DFT results

| compound | system | method | remark | result |
|---|---|---|---|---|
| amorphous multicomponent oxide with In, Ga and Zn cations in a mole ratio of 1:1:2 | O atom (bonded to 2 In, 1 Ga and 1 Zn; to 2 In and 1 Ga without the defect; 3.34 Å from the defect) at an O vacancy (charge 0; the missing O was bonded to 3 In and 1 Zn; nearest metals In at 1.8 Å, Zn at 1.8 Å, In at 2.2 Å, In at 2.9 Å and Zn at 3.7 Å) | HSE06 on r²SCAN geometries | such values missed their lab check; a learned potential made the glass | nuclear quadrupole coupling constant C_Q of ¹⁷O 4.27 MHz |
| CO adsorbed on β-Si3N4(0001) with 6.0 OH and 6.0 NH per nm² | coverage 0.67 per nm², intact | rev-vdW-DF2//r²SCAN+rVV10 | not checked against measurements; the surface is metastable, as it has a lower form | adsorbate binding energy E_b (more negative = stronger binding) -0.16 eV |
| PH3 adsorbed on α-cristobalite SiO2(101) with 4.9 single silanols per nm² | coverage 0.61 per nm², intact | RPA@PBEsol//r²SCAN+rVV10 | not checked against measurements | adsorbate binding energy E_b (more negative = stronger binding) -0.26 eV |
| gaseous MoSF2 | name: difluorosulfidomolybdenum | binary-encounter-Bethe (BEB) theory on Hartree-Fock orbitals with an ωB97M-V threshold | not checked against measurements; Hartree-Fock's electronic state may differ from DFT's | total ionization cross section at an incident electron energy of 70 eV 8.77 Å²; total ionization cross section at an incident electron energy of 100 eV 8.88 Å²; total ionization cross section at an incident electron energy of 200 eV 7.53 Å²; total ionization cross section at an incident electron energy of 500 eV 4.69 Å²; total ionization cross section at an incident electron energy of 1000 eV 2.92 Å² |
| the reaction Ti(NH)Br4* → Ti(HBr)NBr3* on N/Ti-terminated TiN(100) | - | optB88-vdW//rev-vdW-DF2 | this method puts whole depositions too far uphill | energy of reaction with all species adsorbed separately 1.41 eV |
| gaseous Co(MeCp)⁺ | quartet, cation of: (methylcyclopentadienyl)cobalt | ωB97X-D3(BJ) | - | shortest distance from the central cobalt atom to a ligand carbon atom 2.116 Å; maximum Co–C distance (central atom to ligand) 2.209 Å |
| copper (100) surface, bare before adsorption, with 1.0 × 10¹⁴ O atoms/cm² adsorbed | 1.01 nm^2 surface supercell | RPBE//r²SCAN+rVV10 | r2SCAN+rVV10 missed its lab check on level shifts | electron work function 4.43 eV; change in work function from the unmodified surface 0.09 eV |
| Al(CH₃)₃* + TiI₄* -> Al(CH₃)₃I* + TiI₃* on γ-TiAl(110) with Al termination | - | harmonic transition-state theory on RPBE//rev-vdW-DF2 | may include the slab's own magnetism; the saddle is only one stage's, and another may be higher; DFT didn't follow the whole path | log10 k_b (s⁻¹ per site, unit coverages) at 300 °C 4.0 |
| single Hf adatom on a freestanding 1T-SnS₂ monolayer | - | rev-vdW-DF2 | depends on the cell's size; a carrier spreads over the cell; the same atoms are lower as another defect; such values missed their lab check | (+1/0) level relative to the valence band maximum 0.99 eV; (+1/0) level's depth below the conduction band minimum 0.49 eV; absolute (+1/0) transition level (vacuum level = 0) -5.95 eV; (0/-1) level relative to the valence band maximum 2.14 eV; (0/-1) level's depth below the conduction band minimum -0.66 eV; absolute (0/-1) transition level (vacuum level = 0) -4.80 eV |
| dissociation of cyclo[CH₂CH₂CHCHCH]* into CpH* and H* on the Ir(211) surface | - | optB88-vdW//rev-vdW-DF2 | not checked against measurements | energy of reaction with all species adsorbed separately -0.70 eV |
| HF₂⁻-induced splitting of GeF₃-OGe(OH)₃ (GeO₂ model cluster) at its Ge–O bond under aqueous conditions | with 3 extra explicit water molecules and 1 M etchant, via an associative route | ωB97M-V/SMD//B3LYP-D4 | this method missed its lab check | free energy of activation ΔG_act (25 °C, max. rise from reactants or any prior minimum, even off-path) 48.0 kJ/mol; per-bond log10 TST rate (rate in s⁻¹) for 1 M etchant at T = 25 °C 4.4 |
| interstitial oxygen in amorphous Ga₂O₃ | site relaxing to a peroxide at q = 0, d(O–Ga) = 1.97, 2.01 Å on the first O and 1.88, 2.12 Å on the second, E_F = E_CBM, μ_O = ½E(O₂) | HSE06 | a learned potential made the glass; not checked against measurements, and a related check on crystals missed; one site in one model | formation energy of the defect in the 0 charge state 1.06 eV; formation energy of the defect in the -2 charge state -2.58 eV |
| amorphous InGaZnO4 | Ga atom (bonded to 4 O; 2.69 Å from the defect) at interstitial H (charge +1; as a hydroxyl; nearest metals In at 2.6 Å, Ga at 2.7 Å, Zn at 2.7 Å, Zn at 2.8 Å and Ga at 3.0 Å) | r²SCAN | such values missed their lab check; a learned potential made the glass | ⁷¹Ga quadrupolar coupling constant C_Q 8.7 MHz; quadrupole asymmetry parameter η 0.65 |
| CH* + O* → OH* + C* on the Mo(321) surface | - | rev-vdW-DF2 | this method missed its lab check | E_TS − E_IS, with the reactants adsorbed separately as the initial state 1.28 eV |
| Sr-doped, O-deficient anatase TiO₂ (1 Sr_Ti + 1 V_O in 8 f.u.) | most stable of the configurations tested, unstressed P1 structure, axes as in ideal anatase with a ≤ b, single-domain constant-strain values at 0 K | r²SCAN+rVV10 with PBEsol's Born charges and ε∞ | this method missed its lab check; the anatase cell is probably only metastable; the anatase cell is partly reconstructed | directionally averaged static relative permittivity ε_r 22.9; total (electronic + ionic) dielectric constant along a 29.5; b-axis static dielectric constant 18.2; static ε_r along c 20.9 |
| Cl in place of one Pd atom 1.9 Å below the Pd(100) surface | - | rev-vdW-DF2 | this method missed its lab check on pure metals; metastable, as the impurity lies over 1 eV lower away from the site | substitution energy ΔE_sub (Cl source: HCl gas minus 0.5 H₂, Pd sink: solid Pd) 2.05 eV; energy of the impurity at this site relative to the same kind of site 3.9 Å deep (negative means more stable here) 0.08 eV |
| hydroxyl-bearing (111) face of Y₂O₃ (bixbyite structure) with 3.1 OH per nm² in bridging sites | band of the bend of OH bonded to three Y (the higher in wavenumber of 2 such; 6 modes per cell), supercell cross-section 1.9 nm² | PBEsol | not checked against measurements; rough, from few k-points | total in-plane IR intensity per cell (both components added) 390 km/mol |
| interstitial H in amorphous In-Zn oxide (In:Zn = 2:1) | charge +1, as a hydroxyl whose O is bonded to In at 2.18 Å, In at 2.30 Å, In at 2.63 Å, with the next O 2.14 Å from H | r²SCAN | a learned potential made the glass; this method's wavenumbers just missed their lab check | harmonic O–H stretch wavenumber 3513 cm^-1; O–H distance 0.978 Å; net Bader charge of H 0.60 e |
| the Σ9 (221)[1-10] symmetric tilt grain boundary in bcc Nb | - | r²SCAN | this method missed its lab check | excess energy of the grain boundary per unit area 1.252 J/m²; excess volume per unit area 0.09 Å |
| H-terminated Si(111) (one H per surface Si atom) | etch step (*Si)2Si(OH)2 + H2O(g) → (*Si)Si(OH)3 + *SiH (H2O breaking the Si-Si back bond; once the site has reacted with 1 H2O), supercell cross-section 1.15 nm² | r²SCAN+rVV10 | this method missed its lab check on barriers | activation barrier relative to the adsorbed reactants 1.32 eV; transition-state energy relative to the separated reactants 0.83 eV; reverse barrier height 1.57 eV |
| gas-phase reaction Si(CH3)2(N(CH3)2)2 + SiCl(OSiH3)3 → SiCl(CH3)2(N(CH3)2) + Si(OSiH3)3(N(CH3)2) | second reactant: a molecular model of a chloride; surface modeled: silica | ωB97X-D3(BJ) | - | activation entropy at 298 K and 1 bar relative to the separated reactants on the singlet surface -267.5 J/(mol K); zero-point energy of the singlet transition state relative to the separated reactants 14.7 kJ/mol |
| antimony incorporated at one Si lattice site 5.6 Å beneath the ZrSi₂(021) surface (Si-terminated) | axes c < a < b | RPBE on rescaled rev-vdW-DF2 geometries | the same calculation in rev-vdW-DF2 missed its lab check on pure metals | formation energy of substitutional Sb at the Si site relative to SbH₃(g) − 3/2 H₂(g) and Si(s) 0.32 eV |
| gaseous SnMe2(iPr) | name: isopropyldimethyltin | r²SCAN-D4//ωB97X-D3(BJ) | not checked against measurements | vertical IE 7.03 eV; adiabatic IP 6.29 eV; vertical electron affinity (VEA) 0.89 eV; adiabatic electron affinity E_ea 1.59 eV; first VDE of the corresponding monoanion 1.91 eV |
| clean Co(0001) surface | C atom (in C2H5S; bonded to 3 H and C) of the adsorbed product of the step EtSH → SEt* + H* (EtSH dissociates at a bond to H), adsorption density 1.19 nm⁻² | r²SCAN on r²SCAN+rVV10 geometries | the product may have lower forms | ground-state QTAIM charge of C -0.03 e |